* amorphous InGaZnO4 (cooled at 270 K/ps), O atom (bonded to 1 In, 1 Ga and 1 Zn; 2.83 Å from the defect) at interstitial H (charge -1; as H on metal; nearest metals Zn at 1.7 Å, In at 1.8 Å, Ga at 2.5 Å, Zn at 3.3 Å and Zn at 3.3 Å): r2SCAN meta-GGA (remark: not checked against measurements; a learned potential made the glass; usually not the lowest form at this charge; without the cell's charged background, about 0.2 eV higher per unit of positive charge; with the core hole its sign may differ) initial-state O 1s core-level shift (CLS) from the mean O binding energy in the defect-free film -0.12 eV, defect-induced initial-state shift in the O 1s binding energy of the same atom -0.12 eV